Computed values

formula	case	theory	remark	r(O–C) (newly formed bond, product) [angstrom]
a-SiO₂ with 4.1 F atoms/nm²	etch step (*O)SiF3 + CF4(g) → *OCF3 + SiF4(g) (CF4 breaking the last Si-O back bond; once the site has reacted with 1 HF), four-coordinate Si site, Si-F = 1.56/1.57/1.57 Å and Si-O = 1.61 Å in the initial state, 1.61 Å bond dissociates, 1.45 nm² periodic cell	r2SCAN+rVV10	one patch of a glass that a learned potential made; one site of one small amorphous model; the surface is metastable, as it has a lower form	1.35